Calculated properties

Nb₃WMn₄ (Pmmm, #47) by DFT-r2SCAN => electric field gradient (EFG) Vzz at tungsten nuclei -2.44 ×10²¹ V/m², electric field gradient asymmetry η at the tungsten nucleus 0.08